| crystal | space group | system | measured | theory | remark | net magnetic moment μ [μB per atom] |
|---|---|---|---|---|---|---|
| HfMnPt₂ | P4/mmm, No. 123 | - | - | WC | - | 0.72 |
| MnPt₆In | P4/mmm, No. 123 | +5.4% shear strain between [110] and [001] | - | r²SCAN-L | - | 0.54 |
| AlFeNi₂C | P4/mmm, No. 123 | - | - | MS1 | - | 0.32 |
| LaFeIrGa₂ | I4̄m2, No. 119 | - | - | MS-PBEl | - | 0.47 |
| LiZrCoPb | P4₂22, No. 93 | - | - | DFT (PBEsol) | - | 0.12 |
| WCo₃ | Pm3̄n, No. 223 | - | - | DFT (LDA) | - | 0.63 |
| MnFe₃S₄ | P4̄2m, No. 111 | - | - | DFT (r2SCAN) | - | 0.10 |
| Fe₂ZnSi | P4/mmm, No. 123 | +3% uniaxial strain along [001] | - | DFT (PBEsol) | - | 0.34 |
| FeF₄ | I4̄2m, No. 121 | - | - | rVV10 | - | 0.80 |
| WNi₇ | I4/mmm, No. 139 | on the lattice of WPd7 | - | DFT (r2SCAN) | - | 0.34 |
| Fe₁₃Ir₃ | P4/mmm, No. 123 | - | - | DFT (PBEsol) | - | 2.20 |
| LiIrNiGa | F4̄3m, No. 216 | on the lattice of MgIrNiGa | - | DFT (r2SCAN) | - | 0.02 |
| IrF₄ | Fdd2, No. 43 | at 5 GPa | - | SCAN+rVV10 | - | 0.20 |
| RbCrSnSe4 | P1 | P1 order with 56% unlike pairs | - | PBE0 | - | 0.43 |
| La2Fe2O3S2 | I4/mmm | spins alternating (101) planes | - | DFT (r2SCAN) | - | 0.00 |
| cubic K₂OsBr₆ | - | -2% uniaxial strain along [111] | - | DFT (PBEsol) | - | 0.22 |
| CsK₂MnO₄ | I4̄2m, No. 121 | - | - | WC | - | 0.25 |
| RhFe₃ | Pmmn, No. 59 | - | Fe0.75Rh0.25 (alloy): saturation moment per atom = 2.39 μB (0 K) | MS-B86bl | - | 2.01 |
| Mn₃Co₄Al | Cmmm, No. 65 | Cmmm order with 42% unlike pairs | - | DFT (r2SCAN) | - | 1.51 |
| Co₄Ni₄N | I4/mmm, No. 139 | +1.2% uniaxial strain along [001] | - | MS1 | - | 1.01 |
| spinel CoFe₂O₄ | Fd3̄m, No. 227 | at 6 GPa | CoFe2O4 (spinel, Fd-3m) at ambient pressure: saturation moment per atom = 0.529 μB (0 K) | DFT (PBEsol) | doubtful: two programs disagree under PBEsol | 0.71 |
| Mn2Co3Al | Cmmm | - | - | optPBE-vdW | - | 1.34 |
| ScMn6Al2Ge4 | P-6m2 | spins alternating (0001) planes | - | TASK | - | 0.00 |
| CoPt₅Cu₄ | P4/mmm, No. 123 | - | - | hybrid DFT (HSE06) | - | 0.29 |
| Ir₅Pt₃Ni₂ | Cm, No. 8 | Cm order with 52% unlike pairs | - | DFT (PBEsol) | - | 0.05 |
| RhCoNi₂Al₄ | Amm2, No. 38 | - | - | hybrid DFT (HSE06) | - | 0.17 |
| MnZnF₄ | Pnc2, No. 30 | - | - | DFT (PBEsol) | not the ground state | 0.83 |
| Fe13Co2 | C2/m | - | - | DFT (PBEsol) | - | 2.24 |
| V₅Ru₄Co | P4/mmm, No. 123 | -1.5% biaxial strain in the (001) plane | - | DFT (r2SCAN) | - | 0.53 |
| Co | Pm3̄n, No. 223 | - | Co (P63/mmc): saturation moment per atom = 1.72 μB (extrapolated to 0 K) | OFR2 | - | 1.70 |
| Ni₃Ga₄O₆F₆ | I4̄3m, No. 217 | - | - | PBE+U | - | 0.10 |
| Nb₅CrN₆ | C2/m, No. 12 | - | - | vdW-DF2 | not the ground state | 0.21 |